InTiNi2 in Fm-3m, cubic by r2SCAN -> net magnetization 0.00 μB per atom
MgCdGe2As4 in I-4 by r2SCAN+rVV10 -> net magnetization 0.00 μB per atom
half-Heusler TiCoSb in F-43m by r2SCAN -> net magnetization 0.00 μB per atom
MgCu2SiS4 in I-42m, tetragonal by HSE06+D3 -> net magnetization 0.00 μB per atom
Pd2YSi in Pnma, orthorhombic by r2SCAN -> net magnetization 0.00 μB per atom
Ga5Na2Ge3 in P-4m2, tetragonal by r2SCAN -> net magnetization 0.00 μB per atom
InZnGeAs3 in C222, orthorhombic by r2SCAN -> net magnetization 0.00 μB per atom
monoclinic ZrO2 in P21/c by r2SCAN -> net magnetization 0.00 μB per atom
SnAu2ZnS4 in I-42m, tetragonal by r2SCAN -> net magnetization 0.00 μB per atom
Li2ZnSe2 in P3m1 by r2SCAN -> net magnetization 0.00 μB per atom
Rh7Zr4Si6 in Im-3m, cubic by r2SCAN -> net magnetization 0.00 μB per atom
Al2Te5 in C2/m, monoclinic by rev-vdW-DF2 -> net magnetization 0.00 μB per atom
Al2MnO4 spinel by HSE06 -> net magnetization 0.00 μB per atom
ZrGe2O6 in P-31m, trigonal by r2SCAN -> net magnetization 0.00 μB per atom
Sr3Ga2O6 in R3 by r2SCAN -> net magnetization 0.00 μB per atom
SnCa2SiAs4 in I-4, tetragonal by HSEsol -> net magnetization 0.00 μB per atom